{"formula": "rocksalt zirconium nitride", "case": "O_i (q = 0), 32-atom cell, Zr-rich", "xc": "GGA-PBE", "formation energy [eV]": -0.1}
{"formula": "In2GaN3", "sg": "P3m1", "case": "H_i (q = 0), 36-atom cell, from the pure elements", "xc": "LDA", "formation energy [eV]": 0.7}